formula & system & method & remark & Δφ$_{bn}$ (positive if EWF rises) [eV] \\
\hline
Hf on Mo's site in a stack of monoclinic HfO2(010) between Mo(110) electrodes with 5.6 more O per nm² & electrode surface layer at interface 1, local coordination 9×Mo + 2×O, areal concentration 9.4×10¹³ cm⁻² & PBEsol & one site in one model; only its sign was checked against measurements & 0.01 \\